Computed values

Q: What does r²SCAN give for BaCaZn$_{2}$Si$_{2}$ (space group P-3m1)?
A: The interband ε2 (3 eV) is 9.8 and the interband ε2 (5 eV) is 6.9.

Task: estimate the r²SCAN result for Ti$_{2}$VGa (space group P4/mmm).
Answer: interband ε2 (0.5 eV) 45, interband ε2 (0.75 eV) 38, interband ε2 (1 eV) 28, interband ε2 (1.25 eV) 24, interband ε2 (1.5 eV) 22 and interband ε2 (2 eV) 23

Task: estimate the r²SCAN result for HfZrNiIr (space group F-43m).
Answer: interband ε2 (0.5 eV) 71, interband ε2 (0.75 eV) 68, interband ε2 (1 eV) 30, interband ε2 (1.25 eV) 18, interband ε2 (1.5 eV) 16 and interband ε2 (2 eV) 8.0

Task: estimate the r²SCAN result for Sc$_{6}$Rh$_{5}$Pd (space group Immm).
Answer: interband ε2 (3 eV) 6.1 and interband ε2 (5 eV) 13

Task: estimate the r²SCAN result for Sr$_{2}$Ag$_{4}$Zn$_{3}$Al (space group P-4m2).
Answer: interband ε2 (0.5 eV) 96, interband ε2 (0.75 eV) 63, interband ε2 (1 eV) 42, interband ε2 (1.25 eV) 30, interband ε2 (1.5 eV) 23 and interband ε2 (2 eV) 10

Q: What does r²SCAN give for AlBC (space group P-6m2)?
A: The interband ε2 (3 eV) is 25 and the interband ε2 (5 eV) is 7.8.

Q: What does r²SCAN give for Sc$_{3}$SbSe$_{2}$ (space group C2/c)?
A: The interband ε2 (3 eV) is 8.2 and the interband ε2 (5 eV) is 7.6.

Task: estimate the r²SCAN result for PuGa2 (space group P6/mmm).
Answer: interband ε2 (0.5 eV) 33, interband ε2 (0.75 eV) 22, interband ε2 (1 eV) 17, interband ε2 (1.25 eV) 20, interband ε2 (1.5 eV) 24 and interband ε2 (2 eV) 20

Q: What does r²SCAN+rVV10 give for LaGaP (space group C2/m)?
A: The interband ε2 (0.5 eV) is 20, the interband ε2 (0.75 eV) is 14, the interband ε2 (1 eV) is 15, the interband ε2 (1.25 eV) is 12, the interband ε2 (1.5 eV) is 8.2 and the interband ε2 (2 eV) is 5.0.

Q: What does r²SCAN give for Cu$_{8}$Ge$_{3}$ (space group C2/m)?
A: The interband ε2 (0.5 eV) is 142, the interband ε2 (0.75 eV) is 79, the interband ε2 (1 eV) is 39, the interband ε2 (1.25 eV) is 25, the interband ε2 (1.5 eV) is 18 and the interband ε2 (2 eV) is 12.

Task: estimate the r²SCAN+rVV10 result for Hg2PaCl5 (space group I4/mmm).
Answer: interband ε2 (3 eV) 0.10 and interband ε2 (5 eV) 0.97

Task: estimate the r²SCAN result for Sc$_{2}$HfSe$_{4}$ (space group Cmmm).
Answer: interband ε2 (0.5 eV) 5.9, interband ε2 (0.75 eV) 3.2, interband ε2 (1 eV) 7.5, interband ε2 (1.25 eV) 5.6, interband ε2 (1.5 eV) 3.2 and interband ε2 (2 eV) 1.4

Q: What does r²SCAN+rVV10 give for As$_{4}$Te$_{3}$ (space group R-3m)?
A: The interband ε2 (0.5 eV) is 36, the interband ε2 (0.75 eV) is 50, the interband ε2 (1 eV) is 61, the interband ε2 (1.25 eV) is 64, the interband ε2 (1.5 eV) is 76 and the interband ε2 (2 eV) is 56.

Task: estimate the r²SCAN result for LaY$_{2}$Ni$_{2}$B$_{2}$N$_{3}$ (space group I4/mmm).
Answer: interband ε2 (0.5 eV) 27, interband ε2 (0.75 eV) 13, interband ε2 (1 eV) 11, interband ε2 (1.25 eV) 7.2, interband ε2 (1.5 eV) 5.7 and interband ε2 (2 eV) 4.2

Q: What does r²SCAN give for CaYCu$_{2}$ (space group P4/mmm)?
A: The interband ε2 (0.5 eV) is 40, the interband ε2 (0.75 eV) is 51, the interband ε2 (1 eV) is 19, the interband ε2 (1.25 eV) is 9.6, the interband ε2 (1.5 eV) is 8.2 and the interband ε2 (2 eV) is 6.3.

Task: estimate the r²SCAN result for Ti5Ta2Co2Zn (space group P4/mbm).
Answer: interband ε2 (3 eV) 20 and interband ε2 (5 eV) 8.6